Calculated properties

Formula, Space group, Case, Method, Result
orthorhombic TiMoSi2 (100) surface, "Pmn21, orthorhombic", slab thickness = 7.9 Å, DFT-PBEsol, density of states within about 0.2 eV of the Fermi level 0.744 states/eV per atom
rhombohedral GaAlNAs (11-20) surface, "R3m, rhombohedral", slab thickness = 5.3 Å, PW91, calculated band gap 0.60 eV